Calculated properties

baddeleyite (zirconium dioxide), F incorporated on the O sublattice (F_O), charge state +1, at the O site coordinated by 3 Zr at 2.05–2.16 Å
functional: DFT (r2SCAN)
2-atom average of the O net atomic charge (Bader) at 2.9 Å from the defect center: -1.35 e
Bader charge of one O atom 3.0 Å from the defect center: -1.36 e
Bader charge of one O atom 3.3 Å from the defect center: -1.36 e
Bader charge of one O atom 3.6 Å from the defect center: -1.35 e
Bader charge of one Zr atom 3.7 Å from the defect center: 2.66 e
Bader charge of one O atom 4.0 Å from the defect center: -1.34 e

Si(111) with every top Si atom bearing a single F, etch step (*Si)3SiF + H(g) → (*Si)2SiHF + *Si• (H• breaking the Si-Si back bond), surface unit cell of 1.15 nm²
functional: r2SCAN+rVV10
remark: not checked against measurements
adsorption energy before reaction (negative if bound): -0.04 eV